Simulation summary

- La8Bi3Te4Se (R-3m): r²SCAN+rVV10 imaginary part of the interband dielectric function at 3 eV 8.4, imaginary part of the interband dielectric function at 5 eV 9.0